Computed values

santarosaite (CuB2O4), element: Cu / PBEsol+U+V (U and V by linear response) / maximum local magnetic moment (PBEsol+U+V) 0.74 μB
GaPHI (P3m1) / r²SCAN / computed E_P at the smallest direct gap 0.51 eV